First-principles data

Formula  Symmetry  Case  Theory  Result
cobalt rhodium sulfide CoRhS$_3$  #148  -  DFT (r2SCAN)  ΔH$_f$ -0.6 eV atom⁻¹
Tm5ZrMnCo9Si2  R3m  no spin  DFT (r2SCAN)  volume per atom 14 Å³/atom
Cu$_5$O$_4$F  #1  -  DFT (r2SCAN)  volume per atom 11 Å³/atom
MgScSbO$_5$  #2  -  DFT (r2SCAN)  density 4.85 g/cc; energy relative to competing phases 14 meV per atom; cohesive energy (E$_{coh}$) 5.48 eV atom⁻¹
intermetallic Co$_3$NiSn$_2$  #147  -  DFT (r2SCAN)  ΔH$_f$ 0.1 eV atom⁻¹
barium cadmium tin telluride BaCdSnTe$_4$  #40  -  r²SCAN+rVV10  density 5.45 g/cc; energy relative to competing phases 17 meV per atom; cohesive energy (E$_{coh}$) 3.25 eV atom⁻¹
Al$_4$BC  #156  -  DFT (r2SCAN)  bulk modulus B 111 GPa
titanium vanadium oxide TiV$_2$O$_4$  #164  -  r²SCAN+U, by a search for non-collinear orders  net moment μ$_{net}$ with unconstrained spin directions 0.00 μB per formula unit
intermetallic V$_3$CrRu$_6$Zn$_2$  #164  -  DFT (r2SCAN)  shear modulus μ 110 GPa; elastic modulus 287 GPa
titanium aluminum antimonide Ti$_5$AlSb$_2$  #140  -  DFT (r2SCAN)  shear modulus μ 72 GPa; elastic modulus 182 GPa
Y$_4$Be$_4$(BO$_4$)[B$_3$O$_8$(OH)$_2$](OH)$_6$  #1  -  r²SCAN+rVV10  density 3.90 g/cc; energy relative to competing phases 44 meV per atom; cohesive energy (E$_{coh}$) 5.94 eV atom⁻¹
intermetallic ZrNb$_3$Mn$_6$Fe$_2$  #156  (0001) slab  DFT (r2SCAN)  γ$_{surf}$ 2.2 J/m²